Computed values

A substitutional silver atom (Ag_C) in cubic diamond (carbon) (charge state +1, S = 1, approximately C_3v symmetry) was studied in PBEsol on HSE06 geometries, where its combined contribution of all silver atoms to the net spin magnetisation equals 0.32 electrons and its combined contribution of all carbon atoms to the net spin magnetisation equals 1.69 electrons.